First-principles data

CoPt [P-3m1] by MACE-MPA-0 (machine-learned potential) → elastic constant C44 20.78 GPa, Poisson's ratio (Hill average) 0.384, longitudinal speed of sound in a polycrystal 4.393 km/s, transverse speed of sound in a polycrystal 1.904 km/s, elastic Debye temperature 267.1 K
YPd7Si2 [I4/mmm] by SevenNet-l3i5 (machine-learned potential) → elastic constant C44 42.81 GPa, Poisson's ratio (Hill average) 0.356, longitudinal speed of sound in a polycrystal 4.927 km/s, transverse speed of sound in a polycrystal 2.328 km/s, elastic Debye temperature 305.9 K
Sr2CaLaNi8 [R3m] by SevenNet-0 (machine-learned potential) → elastic constant C44 20.07 GPa, highest zone-centre vibration of the computed cell 220.8 cm⁻¹, energy of mixing from Ca3LaNi8 and Sr3LaNi8 in the R3m structure 8.763 meV/atom, Poisson's ratio (Hill average) 0.377, longitudinal speed of sound in a polycrystal 4.181 km/s, transverse speed of sound in a polycrystal 1.857 km/s
GaSn2Bi [I-42d] by SevenNet-l3i5 (machine-learned potential) → elastic constant C44 8.30 GPa, Poisson's ratio (Hill average) 0.396, longitudinal speed of sound in a polycrystal 2.456 km/s, transverse speed of sound in a polycrystal 1.018 km/s, elastic Debye temperature 104.6 K
AuSn5P4 [I4/mmm] by PET-MAD-S 1.6 (machine-learned potential) → elastic constant C44 22.96 GPa, Poisson's ratio (Hill average) 0.309, longitudinal speed of sound in a polycrystal 4.106 km/s, transverse speed of sound in a polycrystal 2.157 km/s, elastic Debye temperature 257.1 K
Ga<sub>2</sub>ZnCo<sub>3</sub> [P4/mmm] by SevenNet-0 (machine-learned potential) → elastic constant C44 102.2 GPa, Poisson's ratio (Hill average) 0.357, longitudinal speed of sound in a polycrystal 5.351 km/s, transverse speed of sound in a polycrystal 2.525 km/s, elastic Debye temperature 370.3 K
Ga<sub>5</sub>Ni<sub>4</sub>Ru [P4/mmm] by MACE-MPA-0 (machine-learned potential) → elastic constant C44 72.72 GPa, Poisson's ratio (Hill average) 0.360, longitudinal speed of sound in a polycrystal 5.048 km/s, transverse speed of sound in a polycrystal 2.362 km/s, elastic Debye temperature 338.8 K
Co<sub>3</sub>Ru<sub>5</sub> [P3m1] by r²SCAN (remark: doubtful) → elastic constant C44 122.5 GPa, Poisson's ratio (Hill average) 0.282, longitudinal speed of sound in a polycrystal 6.409 km/s, transverse speed of sound in a polycrystal 3.529 km/s, elastic Debye temperature 502.6 K
Na4NpO5 [I4/m] by PBEsol → elastic constant C44 43.34 GPa, largest spin moment on one atom 0.921 μB, Poisson's ratio (Hill average) 0.223, longitudinal speed of sound in a polycrystal 4.285 km/s, transverse speed of sound in a polycrystal 2.559 km/s, elastic Debye temperature 358.6 K
PtLa<sub>2</sub>Ba [R-3m] by PET-MAD-S 1.6 (machine-learned potential) → elastic constant C44 4.97 GPa, Poisson's ratio (Hill average) 0.331, longitudinal speed of sound in a polycrystal 2.237 km/s, transverse speed of sound in a polycrystal 1.125 km/s, elastic Debye temperature 108.7 K
Al<sub>2</sub>SiS [I-42d] by PET-OMat-S (machine-learned potential) → elastic constant C44 44.92 GPa, Poisson's ratio (Hill average) 0.268, longitudinal speed of sound in a polycrystal 7.226 km/s, transverse speed of sound in a polycrystal 4.071 km/s, elastic Debye temperature 480.9 K
ScAlInGaO6 [R3] by SevenNet-0 (machine-learned potential) → elastic constant C44 73.52 GPa, highest zone-centre vibration of the computed cell 645.9 cm⁻¹, energy of mixing from ScIn2GaO6 and ScAl2GaO6 in the R3 structure 3.808 meV/atom, Poisson's ratio (Hill average) 0.318, longitudinal speed of sound in a polycrystal 7.292 km/s, transverse speed of sound in a polycrystal 3.767 km/s
TiHfN [P3m1] by PBEsol → elastic constant C44 17.28 GPa
Co<sub>3</sub>TaSc<sub>2</sub> [P4/mmm] by MACE-MPA-0 (machine-learned potential) → elastic constant C44 54.91 GPa, Poisson's ratio (Hill average) 0.300, longitudinal speed of sound in a polycrystal 5.096 km/s, transverse speed of sound in a polycrystal 2.723 km/s, elastic Debye temperature 367.4 K
MnLiNaBr<sub>4</sub> [I-4] by PET-OMat-S (machine-learned potential) → elastic constant C44 3.64 GPa, highest zone-centre vibration of the computed cell 276.9 cm⁻¹, Poisson's ratio (Hill average) 0.350, longitudinal speed of sound in a polycrystal 1.976 km/s, transverse speed of sound in a polycrystal 0.950 km/s, elastic Debye temperature 98.13 K
Ni<sub>4</sub>Co [I4/m] by MACE-MPA-0 (machine-learned potential) → elastic constant C44 143.1 GPa, Poisson's ratio (Hill average) 0.292, longitudinal speed of sound in a polycrystal 6.365 km/s, transverse speed of sound in a polycrystal 3.451 km/s, elastic Debye temperature 516.1 K